Calculated properties

Ag1 B1 Hg2 Te4 (space group I-4, tetragonal) was studied in PBEsol, where its ΔH_f equals 0.04 eV per atom. As2 Sr2 Zn1 (space group P3m1, trigonal) was studied in vdW-DF-cx, where its ΔH_f equals -0.92 eV per atom. Ga2 N5 Sc2 Y1 (space group R-3m, rhombohedral) was studied in PET-OMAD-S (machine-learned potential), where its ΔH_f equals -1.22 eV per atom. Within HSE06, barium bismuthate (BaBiO3) (space group R3, rhombohedral) is found to have a ΔH_f of -1.71 eV per atom.